* monoclinic TaI$_3$Br (space group C2/m): r2SCAN+rVV10 heat of formation -0.63 eV atom⁻¹